Simulation summary

We ran DFT-HSE06 on Al₃As₄In₂N (No. 44) and found that its enthalpy of mixing ΔH_mix from the Imm2 end members In₅NAs₄ and Al₅NAs₄ is 60.78 meV per atom.